Computed values

Calculations on a neutral Ga_i center in triclinic Ga2PSb (No. 1) (24-atom host supercell) with r2SCAN yield a greatest distance moved by any host atom of 0.185 Å.